{"compound": "Al1 O4 P1", "space_group": "#5", "method": "r²SCAN", "electron effective mass [m_e]": 0.59}
{"compound": "Al1 Ca1 K1 Te3", "space_group": "#63", "method": "r2SCAN+rVV10", "electron effective mass [m_e]": 0.34}
{"compound": "AgHgSBr", "space_group": "Pmma", "method": "r2SCAN+rVV10", "electron effective mass [m_e]": 0.32}
{"compound": "Cr1 La4 O1 Se6", "space_group": "#31", "method": "r²SCAN", "electron effective mass [m_e]": 5.90}
{"compound": "Ba7 O15 Ta3", "space_group": "#1", "method": "r²SCAN", "electron effective mass [m_e]": 23.00}
{"compound": "As1 Fr1 O6 Te1", "space_group": "#149", "method": "r²SCAN", "electron effective mass [m_e]": 0.49}
{"compound": "K3CePu2O9", "space_group": "Cm", "method": "r²SCAN", "electron effective mass [m_e]": 15.00}
{"compound": "ZnBeSe2", "space_group": "Cm", "method": "r²SCAN", "electron effective mass [m_e]": 0.27}
{"compound": "Cs1 O3 Pb1 Y1", "space_group": "#11", "method": "r2SCAN+rVV10", "electron effective mass [m_e]": 1.30}
{"compound": "Er1 K3 O6 Y2", "space_group": "#12", "method": "r²SCAN", "electron effective mass [m_e]": 0.69}
{"compound": "Ba2ThPoO6", "space_group": "R-3", "method": "r²SCAN", "electron effective mass [m_e]": 1.00}
{"compound": "Cs1 In5 S8", "space_group": "#12", "method": "r²SCAN", "electron effective mass [m_e]": 0.22}
{"compound": "F5 W1", "space_group": "#15", "method": "r2SCAN+U+rVV10", "electron effective mass [m_e]": 5.50}
{"compound": "Ba1 Co1 O5 Pu1", "space_group": "#15", "method": "r2SCAN+U", "electron effective mass [m_e]": 5.40}
{"compound": "Tl3SbBr6", "space_group": "P42/m", "method": "r2SCAN+rVV10", "electron effective mass [m_e]": 0.60}
{"compound": "Co1 Mn1 Si1 Ti1", "space_group": "#216", "method": "r²SCAN", "electron effective mass [m_e]": 2.20}
{"compound": "Al1 At1 Ca1 O6", "space_group": "#163", "method": "r²SCAN", "electron effective mass [m_e]": 0.75}
{"compound": "Ba4 O8 Sb1 Tl1", "space_group": "#65", "method": "r²SCAN", "electron effective mass [m_e]": 0.48}
{"compound": "Cd2 H1 O5 P1", "space_group": "#2", "method": "r²SCAN", "electron effective mass [m_e]": 0.43}
{"compound": "Te2 Tl1 Y1", "space_group": "#166", "method": "r2SCAN+rVV10", "electron effective mass [m_e]": 0.61}
{"compound": "Cu2GeTeS2", "space_group": "Imm2", "method": "r²SCAN", "electron effective mass [m_e]": 0.29}
{"compound": "C24H30F8N2O6", "space_group": "#2", "method": "r2SCAN+rVV10", "electron effective mass [m_e]": 4.80}
{"compound": "Cl6 Cu1 Fr1", "space_group": "#2", "method": "r2SCAN+rVV10", "electron effective mass [m_e]": 6.80}
{"compound": "C7H7MgNO6", "space_group": "C2/c", "method": "r2SCAN+rVV10", "electron effective mass [m_e]": 3.70}